With r2SCAN meta-GGA, we obtain for Ca2Zn5Ga (Cmcm) a maximum ρλ over the transport axes of 24.1 ×10⁻¹⁶ Ω m².

With r2SCAN meta-GGA, we obtain for Zr₂Co₂Si (No. 65) a maximum ρλ over the transport axes of 24.8 ×10⁻¹⁶ Ω m².

With r2SCAN meta-GGA, we obtain for Y₂Co₂Sn (No. 15) a maximum ρλ over the transport axes of 42.3 ×10⁻¹⁶ Ω m².

With r²SCAN+rVV10, we obtain for La2NiP (Cmcm) a maximum ρλ over the transport axes of 169 ×10⁻¹⁶ Ω m².

Calculations on Ca₂Ni₅Zn₁₂ (No. 166) with r2SCAN meta-GGA yield a maximum ρλ over the transport axes of 19.2 ×10⁻¹⁶ Ω m².

With r2SCAN meta-GGA, we obtain for Zr₃NiIr₂Ga₃ (No. 189) a maximum ρλ over the transport axes of 109 ×10⁻¹⁶ Ω m².

With r2SCAN meta-GGA, we obtain for Hf₃NiPd₂GaAl₂ (No. 38) a maximum ρλ over the transport axes of 257 ×10⁻¹⁶ Ω m².

With r2SCAN meta-GGA, we obtain for HfTi₅ (No. 71) a maximum ρλ over the transport axes of 25.3 ×10⁻¹⁶ Ω m².

With r2SCAN meta-GGA, we obtain for Ca₃CoC₄ (No. 12) a maximum ρλ over the transport axes of 271 ×10⁻¹⁶ Ω m².

With r2SCAN meta-GGA, we obtain for Mg₃Pd₇P₂ (No. 65) a maximum ρλ over the transport axes of 20.4 ×10⁻¹⁶ Ω m².

With r2SCAN meta-GGA, we obtain for ZrCrAs (No. 189) a maximum ρλ over the transport axes of 50.7 ×10⁻¹⁶ Ω m² and a degree of spin polarization of the current of -20 %.

With r2SCAN meta-GGA, we obtain for AgAlSbS₄ (No. 74) a maximum ρλ over the transport axes of 43.2 ×10⁻¹⁶ Ω m².

Calculations on Ta₄AuGaC₂ (No. 187) with r2SCAN meta-GGA yield a maximum ρλ over the transport axes of 73.3 ×10⁻¹⁶ Ω m².

Calculations on LaRuGeSi₂ (No. 107) with r2SCAN meta-GGA yield a maximum ρλ over the transport axes of 22.1 ×10⁻¹⁶ Ω m².

Calculations on Mg₃AuGa (No. 12) with r2SCAN meta-GGA yield a maximum ρλ over the transport axes of 21.9 ×10⁻¹⁶ Ω m².

With r2SCAN meta-GGA, we obtain for Sr₃Ga₂Al₃ (No. 194) a maximum ρλ over the transport axes of 33.8 ×10⁻¹⁶ Ω m².

With r2SCAN meta-GGA, we obtain for Li₂SrYF₈ (No. 82) a maximum ρλ over the transport axes of 180 ×10⁻¹⁶ Ω m² and a degree of spin polarization of the current of -100 %.

With r2SCAN meta-GGA, we obtain for Tb2RhSi3 (P63/mmc) a maximum ρλ over the transport axes of 35.2 ×10⁻¹⁶ Ω m².

With r2SCAN meta-GGA, we obtain for Sc₃Ni₂Au (No. 123) a maximum ρλ over the transport axes of 9.38 ×10⁻¹⁶ Ω m².

With r2SCAN meta-GGA, we obtain for Nb8Au (I4/mmm) a maximum ρλ over the transport axes of 12.5 ×10⁻¹⁶ Ω m².

Calculations on PuFe₂Si₂ (No. 12) with r2SCAN meta-GGA yield a maximum ρλ over the transport axes of 24.1 ×10⁻¹⁶ Ω m².

With r2SCAN meta-GGA, we obtain for PtCu6Au5 (Immm) a maximum ρλ over the transport axes of 13.4 ×10⁻¹⁶ Ω m².

With r2SCAN meta-GGA, we obtain for Sr₆Au₃Zn (No. 11) a maximum ρλ over the transport axes of 55.0 ×10⁻¹⁶ Ω m².

Calculations on CuPtSe₃ (No. 12) with r2SCAN meta-GGA yield a maximum ρλ over the transport axes of 75.6 ×10⁻¹⁶ Ω m².

Calculations on Sc₂HfCo (No. 62) with r2SCAN meta-GGA yield a maximum ρλ over the transport axes of 33.2 ×10⁻¹⁶ Ω m².

With r2SCAN meta-GGA, we obtain for La₂Rh₃ZnAs₄ (No. 115) a maximum ρλ over the transport axes of 30.1 ×10⁻¹⁶ Ω m².

With r2SCAN meta-GGA, we obtain for PtCuZn₆ (No. 166) a maximum ρλ over the transport axes of 10.1 ×10⁻¹⁶ Ω m².

With r²SCAN+rVV10, we obtain for Ba₂Ag₄SnBi₃ (No. 115) a maximum ρλ over the transport axes of 61.4 ×10⁻¹⁶ Ω m².

Calculations on La₃CoGa₃Si₂ (No. 189) with r2SCAN meta-GGA yield a maximum ρλ over the transport axes of 49.7 ×10⁻¹⁶ Ω m².

Calculations on Sr₃Zn₂In₉ (No. 71) with r2SCAN meta-GGA yield a maximum ρλ over the transport axes of 23.7 ×10⁻¹⁶ Ω m².

With r2SCAN meta-GGA, we obtain for La4Ag3Au2 (P-3m1) a maximum ρλ over the transport axes of 26.2 ×10⁻¹⁶ Ω m².

Calculations on Pd₅GaBi (No. 123) with r2SCAN meta-GGA yield a maximum ρλ over the transport axes of 32.6 ×10⁻¹⁶ Ω m².